With r²SCAN on r²SCAN+rVV10 geometries, we obtain for a free-standing (1̄11) slab of monoclinic (P21/c) HfO₂ with 6 cation layers (bare, doped with 1 Ta for Hf and 1 N for O per 44 Å² cell, dopants in the outermost cation layer) (remark: the same calculation in r2SCAN+rVV10 missed its lab check) a segregation energy from the film's middle (negative if favorable) of -0.446 eV per Ta.